With rev-vdW-DF2, we obtain for the reaction OCHNCHC(O)O* → CHNCHO* + CO2* on Cu(111) (remark: not checked against measurements) a reaction energy E_rxn, non-interacting separate adsorbates of 0.52 eV. With r2SCAN meta-GGA, we obtain for glide on (111) with slip vector 1/6[11-2] in zinc selenide (ZnSe) in #216 (glide set, p = 2×10²⁰ cm⁻³) a slip vector magnitude of 2.313 Å. With PBE0-D3(BJ), we obtain for gaseous Cu(nacnac)(NCMe) (NCMe: acetonitrile, nacnac: N,N'-dimethyl-2,4-pentanediiminato) a min. d(Cu-N) (central atom–ligand) of 1.831 Å, a largest Cu-N separation between central Cu and a ligand N of 1.929 Å, a partial charge on the central Cu from IAO population analysis of 0.75 e and a Bader charge of the central Cu atom of 0.69 e. With r2SCAN meta-GGA, we obtain for a Ga atom (bonded to 4 O; 3.73 Å from the defect) at interstitial H (charge -1; as a hydroxyl; nearest metals Ga at 2.4 Å, Ga at 2.5 Å, Zn at 2.5 Å, Zn at 3.2 Å and In at 3.4 Å) in reduced-density amorphous InGaZnO4 (ρ = 4.75 g cm⁻³) (remark: such values missed their lab check; a learned potential made the glass; metals trap two of the electrons, and in HSE06 such forms are almost never as stable as charge +1; includes a lasting rearrangement of the glass) a ⁷¹Ga NMR quadrupolar coupling parameter C_Q of 18.0 MHz and a quadrupolar asymmetry parameter ηQ of 0.81. Calculations on the gas-phase dissociative ionization e⁻ + P(OEt) → P⁺ + OEt + 2 e⁻ with r²SCAN-D4//ωB97X-D3(BJ) (remark: not checked against measurements; a structure keeps a stray imaginary mode) yield a thermochemical threshold at 0 K of 13.80 eV. With r2SCAN meta-GGA, we obtain for the recoil ejection of O from the surface of W(110), with half a layer of O in threefold hollows (2×1) (outermost surface O, 3-fold coordinated to W, kicked straight out along the normal, lateral cell area 1.13 nm², 0 K) (remark: this method missed its lab check on differences between elements' cohesive energies) an unrelaxed removal energy of neutral O (all atoms fixed) of 7.39 eV. With rev-vdW-DF2, we obtain for I substituting for one Ir atom at a depth of 3.5 Å in Si-terminated IrSi(011) (axes chosen so that b < a < c) (remark: this method missed its lab check on pure metals; a whole plane shifted sideways, so it may depend on the slab's size; metastable, as a structure with a displaced host atom lies lower) a substitution energy of I for Ir (I referenced to gas-phase HI minus ½ H2, Ir to solid Ir) of 4.29 eV. With r2SCAN meta-GGA, we obtain for wurtzite AlN with Sc on 27.1% of the cation sites ((0001) film at +1% biaxial strain, one quasi-random Al35Sc13N48 cell) (remark: the same calculation in r2SCAN+rVV10 missed its lab check) a kt2 (electromechanical coupling) of 20.1 %.